Calculated properties

Formula  Symmetry  Case  Theory  Isotropic ¹⁴N hyperfine coupling a [MHz]  Axial ¹⁴N hyperfine coupling b (A∥ = a + 2b) [MHz]  Net spin on the atom (in its Voronoi cell) [electrons]
wurtzite AlN  P63mc  C on N's site next to a vacancy of N, charge -1, spin 1/2, about Cs symmetry, nucleus: N with 4 Al at 1.86 to 1.91 Å, 1.9 Å from the atom with the most spin, mean of 2 alike  PBEsol on HSE06 geometries  13.7  1.35  0.034